Computed values

According to HSE06, an O dangling bond (backed by one Ge) with added H near the interface of GeO2 on Ge(110) (within non-crystalline GeO$_2$, 1.6 Å from interface no. 1) (remark: one site in one model; a nearby site is lower; a lower state of another sort isn't counted; a lower structure may be missing; its rebonding leaves an atom further out short of a bond; not checked against measurements) has a binding energy (positive if bound) relative to interstitial H 5.6 Å into the amorphous GeO2 (Fermi level at the CBM of Ge) of 1.92 eV.